{"compound": "interstitial O near the interface of orthorhombic Hf0.5Zr0.5O2(100) on amorphous SiO2", "system": "1.3 Å into the amorphous SiO2 from interface 1, bonded to 1 O + 1 Si at charge 0, bonded to 1 Hf + 1 Si at charge -2", "method": "TASK", "remark": "one site in one model; the same calculation in HSE06 missed its lab check", "position of the 0/-2 level above the valence-band top of orthorhombic Hf₀.₅Zr₀.₅O₂ [eV]": 1.16}
{"compound": "interstitial O near the orthorhombic Hf₀.₅Zr₀.₅O₂(100)/amorphous Al₂O₃ interface", "system": "4.7 Å into the orthorhombic Hf0.5Zr0.5O2 from interface 2, bonded to 1 Hf + 2 Zr at charge 0, bonded to 2 Hf + 2 Zr at charge -2", "method": "r2SCAN meta-GGA", "remark": "one site in one model; a metastable level in HSE06; the defect moves or rebonds away from this site; its depth differs with its charge; the same calculation in HSE06 missed its lab check", "position of the 0/-1 level above the valence-band top of orthorhombic Hf₀.₅Zr₀.₅O₂ [eV]": 1.84, "position of the -1/-2 level above the valence-band top of orthorhombic Hf₀.₅Zr₀.₅O₂ [eV]": 1.12}